First-principles data

formula, system, method, remark, result
near-interface H interstitial in the o-Hf0.5Zr0.5O2(100)/a-SiO2 stack, "6.2 Å into the orthorhombic Hf0.5Zr0.5O2 from interface 2, bonded to 1 O at charge +1, bonded to 1 Hf + 1 Zr at charge -1", HSE06, "one site in one model; a metastable level; the H stays a proton, with its electrons on the stack's own atoms; this method missed its lab check; includes rebonding", "unrelaxed -1 → 0 transition level above the valence band of orthorhombic Hf0.5Zr0.5O2 0.47 eV; E_rel (q: -1 → 0, after the vertical transition) 2.03 eV; ΔQ = (Σ mi ΔR_i²)^½ between charge states 0 and -1 7.9 amu^½ Å"
interstitial O near the interface of orthorhombic Hf0.5Zr0.5O2(100) on amorphous Al2O3, "0.6 Å into the orthorhombic Hf0.5Zr0.5O2 from interface 1, bonded to 1 Al + 1 Hf + 1 O + 1 Zr at charge +2, bonded to 1 Al + 1 Hf + 1 Zr at charge -2", HSE06, one site in one model; a metastable level; the defect moves or rebonds away from this site; this method missed its lab check; includes rebonding, "unrelaxed -1 → -2 transition level above the valence band of orthorhombic Hf0.5Zr0.5O2 4.15 eV; E_rel (q: -1 → -2, after the vertical transition) 2.06 eV; unrelaxed -2 → -1 transition level above the valence band of orthorhombic Hf0.5Zr0.5O2 0.57 eV; E_rel (q: -2 → -1, after the vertical transition) 1.52 eV; ΔQ = (Σ mi ΔR_i²)^½ between charge states -1 and -2 7.1 amu^½ Å"